{"formula": "RbLiZnTe2", "sg": "I-4m2, no. 119", "xc": "HSE06", "mean atomic volume [Å³/atom]": 30.2}
{"formula": "SrAs", "sg": "P-6m2, no. 187", "case": "(11-20) facet, 14.4 Å film", "xc": "PBEsol", "surface formation energy [J/m^2]": 0.82}
{"formula": "Ti5AlPb2", "sg": "I4/mcm, no. 140", "xc": "SevenNet-l3i5 (machine-learned potential)", "enthalpy of formation [eV atom⁻¹]": -0.18}
{"formula": "In4SeS3", "case": "sheet", "xc": "rSCAN", "remark": "doubtful", "valence band maximum below the vacuum level [eV]": 6.50}
{"formula": "Ra2TlTaO6", "sg": "Fm-3m", "case": "(110) surface, 12.0 Å film", "xc": "r2SCAN", "remark": "doubtful: the cell isn't fully relaxed", "valence band maximum below the vacuum level [eV]": 5.71}
{"formula": "M-type lutetium orthotantalate", "sg": "C2/c, no. 15", "case": "aluminum atom occupying a tantalum lattice site (AlTa), 1 in 4", "xc": "HSE06", "remark": "doubtful: it includes the strain energy of another functional's geometry", "substitution energy [eV]": 5.65}
{"formula": "MgRu2Ge2", "sg": "P4/mbm, no. 127", "case": "neutral ruthenium antisite on the magnesium site (RuMg), 30-atom cell", "xc": "HSE06", "density of states within about 0.4 eV of the Fermi energy [states/eV per atom]": 0.327}
{"formula": "CdHg2S3", "sg": "Cmc21, no. 36", "xc": "PBEsol", "bulk modulus B [GPa]": 60}
{"formula": "Sc2FeAg", "sg": "P4/mmm, no. 123", "case": "neutral silver antisite on the scandium site (AgSc), 32-atom cell, from the pure elements", "xc": "r2SCAN+rVV10", "formation energy [eV]": 1.42}
{"formula": "WVO4", "sg": "Pmn21, no. 31", "xc": "PBEsol", "remark": "doubtful; without LO-TO splitting", "highest optical phonon frequency at Γ [1/cm]": 704}
{"formula": "Ti2Ta2GeSi", "sg": "P4mm", "xc": "PBEsol+DMFT", "maximum long-time d-shell magnetic moment in the paramagnetic phase [μ_B]": 0.205, "max. instantaneous d moment [μ_B]": 1.650}
{"formula": "Na6OTe2", "sg": "P-3m1, no. 164", "xc": "r2SCAN", "lattice constant a [Å]": 6.814, "unit cell dimension c [Å]": 5.199}
{"formula": "ScZn2", "sg": "P-62m", "case": "Mg substituting for Sc, 1 in 9", "xc": "r2SCAN", "lattice constant a [Å]": 7.059, "unit cell dimension c [Å]": 3.536, "average bond length at the dopant site (11 nearest neighbors) [Å]": 2.925, "relative variation of the volume per atom [%]": -0.298}
{"formula": "rock-salt niobium(IV) carbide", "sg": "Fm-3m, no. 225", "case": "scandium atom occupying a niobium lattice site (ScNb), 1 in 16", "xc": "PBEsol", "density of states within about 0.4 eV of the Fermi energy [states/eV per atom]": 0.354}
{"formula": "Zn2Cr3GaSe8", "sg": "R-3m, no. 166", "case": "neutral selenium vacancy (VSe) (next to 3 Cr and 1 Zn), 28-atom cell", "xc": "r2SCAN+rVV10", "remark": "not the ground state; doubtful: the moment doesn't fit the electron count, so bands are partly filled on this k-mesh", "net μ_spin per cell [μ_B]": 19.78, "maximum site-projected spin moment [μ_B]": 3.389}
{"formula": "Ti4Mo2Ge5", "sg": "C2/c, no. 15", "case": "lead atom occupying a germanium lattice site (PbGe) (next to 2 Ge, 4 Mo and 5 Ti), 1 in 20", "xc": "PBEsol", "substitution energy [eV]": 2.21}
{"formula": "Ba3Ru2O7", "sg": "I4/mmm", "case": "neutral Ba vacancy (12-fold site), 24-atom cell", "xc": "PBEsol", "density of states within about 0.4 eV of the Fermi energy [states/eV per atom]": 0.555, "spin polarization near EF [%]": 16.17, "maximum site-projected spin moment [μ_B]": 0.788}
{"formula": "Ti3Ta2NbRu6", "sg": "I4/mmm, no. 139", "case": "neutral tantalum antisite on the titanium site (TaTi) (site 1 of 2), 24-atom cell", "xc": "r2SCAN", "density of states within about 0.4 eV of the Fermi energy [states/eV per atom]": 1.109}
{"formula": "ZrAgAl", "sg": "P-6m2, no. 187", "case": "(11-20) facet, 9.0 Å film", "xc": "LDA", "work function φ [eV]": 4.22}
{"formula": "Cu2Ti3CrS8", "sg": "R-3m, no. 166", "xc": "PBEsol+DMFT", "remark": "not the ground state", "maximum long-time d-shell magnetic moment in the paramagnetic phase [μ_B]": 3.090, "max. instantaneous d moment [μ_B]": 3.327}
{"formula": "FeIr7", "sg": "I4/mmm, no. 139", "case": "cobalt atom occupying an iron lattice site (CoFe), 1 in 4", "xc": "PBEsol", "density of states within about 0.4 eV of the Fermi energy [states/eV per atom]": 0.984, "spin polarization near EF [%]": 2.62, "net μ_spin per cell [μ_B]": 0.962, "maximum site-projected spin moment [μ_B]": 2.604}
{"formula": "W2Mo3Se10", "case": "phosphorus atom occupying a selenium lattice site (PSe) (site 2 of 5) in a sheet, 1 in 20", "xc": "LDA", "net μ_spin per cell [μ_B]": 0.980, "maximum site-projected spin moment [μ_B]": 0.374}
{"formula": "Cu3Zn", "sg": "I4/mmm, no. 139", "xc": "PBEsol", "density of states within about 0.4 eV of the Fermi energy [states/eV per atom]": 0.278}
{"formula": "Sc4Ir3Ag", "sg": "R-3m, no. 166", "xc": "r2SCAN", "lattice constant a [Å]": 4.596, "unit cell dimension c [Å]": 22.64, "D_calc [g/cm³]": 10.39, "avg. NN distance rNN [Å]": 2.779, "shortest interatomic distance [Å]": 2.758}